Simulation summary

1. Rh5Ge3 (100) surface (Pbam, no. 55), 5.4 Å thick film: hybrid DFT (HSE06) calculated bandgap 0.0 eV [observed: bulk Rh5Ge3 (Pbam): band gap 0 eV (a metal, no gap)]
2. CoRhHfSc (F-43m, no. 216): HISS calculated bandgap 0.0 eV
3. VTlK2Se4 (001) surface (I-42m, no. 121), 7.6 Å thick film: hybrid DFT (HSE06) calculated bandgap 2.4 eV
4. Mg4ZnNi3O8 (P-6m2): hybrid DFT (HSE06) calculated bandgap 2.8 eV
5. NaSe (11-20) surface (P63/mmc, no. 194), 4.7 Å thick film: hybrid DFT (HSE06) calculated bandgap 2.1 eV
6. Hf5SSe9 (Cm), sheet, 2 layers: HSEsol calculated bandgap 1.2 eV
7. Hf4SSe6Te (Cm, no. 8): vdW-DF2 calculated bandgap 0.2 eV
8. CrTl2NaCl6 (10-10) surface (P-3m1, no. 164), 6.0 Å thick film: r²SCAN+rVV10 calculated bandgap 2.4 eV
9. YAu2Ga2 (P4/nmm): DFT (r2SCAN) calculated bandgap 0.0 eV
10. ZrCoGe (Cmc21): DFT (r2SCAN) calculated bandgap 0.0 eV
11. At2Br (C2), sheet, 4 layers: r²SCAN+D3(BJ) calculated bandgap 1.1 eV
12. K2AsOF5 (I4mm): DSH calculated bandgap 9.3 eV
13. W2NbS3Te3 (Cm, no. 8): HSEsol calculated bandgap 0.0 eV
14. CuAgIn4As2Te4 (C222): hybrid DFT (HSE06) calculated bandgap 0.5 eV
15. Al5Ni2La (010) surface (Immm, no. 71), 14.0 Å thick film: DFT (r2SCAN) calculated bandgap 0.0 eV
16. Sn3Pd4Mg2 (110) surface (C2/m, no. 12), 7.8 Å thick film: HSE12 calculated bandgap 0.0 eV
17. ScAgGa, (100) film, about 9 Å thick ({11-20} on the underlying hexagonal axes), with Pd for the outermost Ag: HSE03 calculated bandgap 0.0 eV
18. MoNb2ZrN4 (11-20) surface (P3m1, no. 156), 7.5 Å thick film: DFT-LDA calculated bandgap 0.0 eV
19. Ru2Cr (10-10) surface (P63/mmc, no. 194), 14.2 Å thick film: DFT (r2SCAN) (remark: doubtful) calculated bandgap 0.0 eV
20. PtCoSe4 (P2/m, no. 10): DFT (r2SCAN) calculated bandgap 0.0 eV
21. Al2Ag5 (110) surface (I4/mmm, no. 139), 6.5 Å thick film: DFT-LDA calculated bandgap 0.0 eV
22. Sr2SiO4 (I4/mmm): DD-r²SCANH calculated bandgap 7.0 eV
23. Ta7V6 (R-3m), (10-11) surface, 4.3 Å film: hybrid DFT (HSE06) calculated bandgap 0.0 eV
24. ZnMgSr (001) surface (P4/nmm, no. 129), 8.0 Å thick film: N12 calculated bandgap 0.0 eV
25. Zn5La4Ca (P4/mmm, no. 123): BLYP calculated bandgap 0.0 eV
26. GaHf3N (Cmcm, no. 63): DFT (r2SCAN) calculated bandgap 0.0 eV
27. InPd6La2 (10-11) surface (P-3m1, no. 164), 15.5 Å thick film: hybrid DFT (HSE06) calculated bandgap 0.0 eV
28. USb (Pm-3m), (110) surface, 13.0 Å film: DFT (r2SCAN) calculated bandgap 0.0 eV [observed: bulk USb (NaCl type, Fm-3m): band gap 0 eV (metallic, no gap)]
29. Zn4S3Se (Cm, no. 8): B1WC calculated bandgap 2.7 eV
30. NiFe2W (100) surface (I-4m2, no. 119), 7.2 Å thick film: PBEsol+DMFT calculated bandgap 0.0 eV
31. AlNaPo2 (I4/mcm, no. 140): WC calculated bandgap 0.8 eV
32. Os4Ga (I4/m): DFT-LDA calculated bandgap 0.0 eV